{"formula": "zircon-type LuVO4", "xc": "HSE06+BSE", "remark": "doubtful", "binding energy of the first direct exciton [eV]": 1.056, "refractive index at λ = 589 nm from the Bethe–Salpeter equation": 2.199}
{"formula": "Hf2ZrSiSe8", "sg": "P-42m, #111", "xc": "SevenNet-0 (machine-learned potential)", "K_0 [GPa]": 90}
{"formula": "MnFePtPd", "sg": "Imm2, #44", "xc": "PBEsol", "electronic DOS in a window of about ±0.4 eV centered on the Fermi energy [states/eV per atom]": 1.173, "Hill-averaged shear modulus G_H [GPa]": 70.87, "Hill Young's modulus E_H [GPa]": 187.5, "Γ-point frequency of the computational cell's topmost phonon branch [cm⁻¹]": 232.7, "highest spin magnetic moment among all atomic sites [μ_B]": 3.402, "VRH Poisson's ratio": 0.323}
{"formula": "MgVCo4Ga2", "sg": "P4/mmm, #123", "case": "in the unit cell of MgVRh4Ga2", "xc": "r2SCAN", "remark": "doubtful", "electronic DOS in a window of about ±0.2 eV centered on the Fermi energy [states/eV per atom]": 0.849, "DOS spin polarization near E_F [%]": -37.41, "highest spin magnetic moment among all atomic sites [μ_B]": 1.262}